Within RPBE//rev-vdW-DF2, the CH3CH2I* → CH3CHI* + H* step on an Ru(0001) slab with 1.9 chd per nm² already adsorbed (1.59 nm² cell, chd: 1,3-cyclohexadiene) (remark: only an estimate, as no saddle converged; the clean surface's cell may differ in width; the clean surface's value is doubtful; further bonds break past the saddle; the top lies below the separated reactants or products) is found to have a transition-state energy relative to that on the clean surface, both referenced to the gas phase of 0.75 eV.
the reaction Rh(acac)3* → Rh(CH3C(O)CHC(CH2)O)(acac)2* + H* on Rh(211) predosed with 5.6 CO per nm² (1.78 nm² cell, acac: acetylacetonate) was studied in RPBE//rev-vdW-DF2, where its transition-state energy relative to that on the clean surface, both referenced to the gas phase equals 1.06 eV.
Within RPBE//rev-vdW-DF2, the reaction Ir(EtCp)(cod)* + O* → Ir(cyclo[C(CHCH3)CHCHCHCH])(cod)* + OH* on Ir(211) precovered with 7.7 O per nm² (1.82 nm² cell, cod: 1,5-cyclooctadiene) (remark: the clean surface was searched harder than the layer; it binds differently on the clean surface; the clean surface's cell may differ in width) is found to have a transition-state energy relative to that on the clean surface, both referenced to the gas phase of 0.60 eV.
the reaction MoHCp(CO)3* → MoH(cyclo[CCHCHCHCH])(CO)3* + H* on Mo(110) precovered with 11.4 H per nm² (simulation cell of 1.75 nm² in the surface plane) was studied in r2SCAN+rVV10//rev-vdW-DF2 (remark: the same calculation in rev-vdW-DF2 missed its lab check on clean surfaces' barriers; the barrier may be far too high, as the path may not begin at the reactant's lowest pose; it binds differently on the clean surface), where its transition-state energy relative to that on the clean surface, both referenced to the gas phase equals 1.06 eV.